Computed values

## ordered Hf₀.₅Ti₀.₅NiSi (R3m, rhombohedral), under biaxial strain of -1% in the (0001) plane
TM results
mean electron mass: 0.74 m_e

## cubic TaKO₃
HSE06 hybrid DFT results
mean electron mass: 0.41 m_e
observed: electron mass = 0.8 m_e (perovskite, density-of-states, Seebeck coefficient)

## YBr₃ (P6₃/m, hexagonal)
DFT-LDA results
mean electron mass: 1.35 m_e

## AgCa₂LiCl₆ (R3, rhombohedral), at 1.5 GPa
LAK results
mean electron mass: 0.51 m_e

## ordered CsHgBrI₁.₅Cl₀.₅ (Pm, monoclinic)
SOGGA results
remark: doubtful: the result may have an error that comes from the set-up or the analysis
mean electron mass: 0.49 m_e

## h-WO₃ (P6/mmm, hexagonal), under biaxial strain of +1% in the (112̄0) plane
DFT (PBEsol) results
mean electron mass: 0.25 m_e
observed: unstrained WO3 (P21/c): electron mass = 0.9 m_e (298 K, approximate value)

## Ag₃PS₄ (Pmn2₁, orthorhombic)
DFT (PBEsol) results
mean electron mass: 0.20 m_e

## C8H4Cr2S8P2 (Cmce)
rVV10 results
mean electron mass: 2.56 m_e

## CdI2-type SiS2 (P-3m1), at 4 GPa
HSE06+D3 results
mean electron mass: 0.34 m_e

## As₂O₃ (R3m, rhombohedral)
rVV10 results
remark: doubtful: it relaxed to a cell whose proportions differ from the given one's by over 8%
mean electron mass: 0.44 m_e

## CrCa₂O₃Br (P4/nmm, tetragonal)
r2SCAN meta-GGA results
remark: not the ground state; doubtful
mean electron mass: 2.03 m_e

## ScSb₃Se₄Te₂ (Cm, monoclinic), -1% axial strain in the [010] direction
rev-vdW-DF2 results
mean electron mass: 0.27 m_e

## AuInGeSe2S2 (C2), +1.6% uniaxial strain along [100]
GLLB-SC results
mean electron mass: 0.16 m_e

## ordered In₀.₅Ga₀.₅S₀.₂₅Se₀.₇₅ (Pm, monoclinic)
r2SCAN+D3(BJ) results
mean electron mass: 0.17 m_e

## Bi₂SrO₄ (C2/m, monoclinic)
DFT-LDA results
mean electron mass: 0.44 m_e

## Al₅InSbAs₅ (Pmm2, orthorhombic)
r2SCAN meta-GGA results
mean electron mass: 0.32 m_e